DFT results

When trigonal Ti<sub>3</sub>VC<sub>2</sub>P<sub>2</sub> [#164] is calculated with DFT-PBEsol, the density of electronic states g(E) within roughly 0.4 eV on either side of the Fermi level is 0.440 states/eV per atom. We ran DFT-r2SCAN on CoCu2 [P21/m] (remark: not the ground state) and found that its density of electronic states g(E) within roughly 0.4 eV on either side of the Fermi level is 0.641 states/eV per atom and its highest spin moment of any atom is 1.752 Bohr magnetons.